Computed values

When CdHgTeSe in R3m is calculated with r2SCAN+rVV10, the density is 6.83 g/cm3, the energy relative to competing phases is 41 meV per atom and the atomization energy per atom is 2.21 eV/atom.
When a (01-15) slab of La4TeS3 in R-3m is calculated with LDA, the surface energy is 0.94 J/m2.
We ran r2SCAN on AlAgSc2 in P4/mmm and found that its density is 4.73 g/cm3, its energy relative to competing phases is 2 meV per atom, its atomization energy per atom is 4.00 eV/atom and its electronic density of states at the Fermi level N(E_F) is 0.57 per eV per atom.
When TaCd8Hg7Te8Se8 in P1 is calculated with r2SCAN+rVV10, the density is 6.78 g/cm3, the energy relative to competing phases is 139 meV per atom, the atomization energy per atom is 2.40 eV/atom and the electronic density of states at the Fermi level N(E_F) is 0.13 per eV per atom.